Computed values

crystal; space group; system; method; remark; γ_surf [J/m^2]
RbLiRhF6; P312; (11-20) surface, 10.5 Å film; r²SCAN+rVV10; -; 0.87
SnAg2BaS2Se2(1 0 0) surface; C2, No. 5; 4.1 Å thick film; PET-OMat-S+D3(BJ) (machine-learned potential); -; 0.43
potassium manganese mercury chloride K2MnHgCl6; P-1, No. 2; (1 1 0) surface plane, 10.8 Å thick film; HISS; "not the ground state; doubtful: it includes the strain energy of another functional's geometry"; 0.08
WMoGe2; P-6m2; (11-20) surface, 9.5 Å film; PET-OMAD-S (machine-learned potential); -; 2.39